Calculated properties

With DFT-r2SCAN, we obtain for NaPH₂ [Fddd, #70] a ρ_calc of 1.14 g/cm³ and a crystal binding energy relative to isolated atoms of 2.53 eV atom⁻¹.
With DFT-r2SCAN, we obtain for Ru₂Rh₄Pt₃B [C2/m, #12] a ρ_calc of 14.79 g/cm³, a crystal binding energy relative to isolated atoms of 5.79 eV atom⁻¹ and a total density of states (TDOS) at EF of 1.36 per eV per atom.
Calculations on YbAl₂Si₂ [P3̄m1, #164] with DFT-r2SCAN yield a ρ_calc of 4.68 g/cm³, a formation energy ΔEcp relative to the most competing phases of -34 meV/atom, a crystal binding energy relative to isolated atoms of 4.11 eV atom⁻¹ and a total density of states (TDOS) at EF of 0.39 per eV per atom.
Calculations on alpha-Sr₂VO₄ [I4/mmm, #139] with PBE+U yield a ρ_calc of 5.02 g/cm³.
Calculations on AgSnF₈ [C2/m, #12] with DFT-r2SCAN yield a ρ_calc of 4.59 g/cm³, a formation energy ΔEcp relative to the most competing phases of 53 meV/atom and a crystal binding energy relative to isolated atoms of 3.04 eV atom⁻¹.
With r2SCAN+rVV10, we obtain for Ba2CoAs2 [C2/m] a ρ_calc of 5.48 g/cm³, a formation energy ΔEcp relative to the most competing phases of 111 meV/atom and a crystal binding energy relative to isolated atoms of 4.04 eV atom⁻¹.
With DFT-r2SCAN, we obtain for Cs5Pb2F9 [R32] a ρ_calc of 4.93 g/cm³ and a crystal binding energy relative to isolated atoms of 3.80 eV atom⁻¹.
With DFT-r2SCAN, we obtain for CaMn₂Si₂ [I4/mmm, #139] a ρ_calc of 3.89 g/cm³, a crystal binding energy relative to isolated atoms of 4.07 eV atom⁻¹ and a total density of states (TDOS) at EF of 0.335 per eV per atom.
Calculations on Bi3O3(OH)F2 [P1] (no spin) with DFT-r2SCAN yield a ρ_calc of 8.33 g/cm³ and a crystal binding energy relative to isolated atoms of 3.81 eV atom⁻¹.
With DFT-r2SCAN, we obtain for BeCoSiO₄ [I2₁2₁2₁, #24] a ρ_calc of 3.99 g/cm³, a formation energy ΔEcp relative to the most competing phases of 98 meV/atom and a crystal binding energy relative to isolated atoms of 5.90 eV atom⁻¹.
With r2SCAN+U, we obtain for NaCdMoF₆ [P312, #149] a ρ_calc of 4.42 g/cm³ and a formation energy ΔEcp relative to the most competing phases of 37 meV/atom.
With DFT-PBE, we obtain for Fe₂Co [I4/mcm, #140] a ρ_calc of 7.73 g/cm³, a formation energy ΔEcp relative to the most competing phases of 265 meV/atom, a crystal binding energy relative to isolated atoms of 4.74 eV atom⁻¹ and a total density of states (TDOS) at EF of 1.10 per eV per atom.